DFT results

With rev-vdW-DF2, we obtain for C2H4 on Ir(111) (cell cross-section 1.03 nm^2) (remark: at best metastable in rev-vdW-DF2; a forced packing, past saturation) a mean adsorption energy per adsorbate at 8.7 per nm² (negative values mean binding) of 0.50 eV.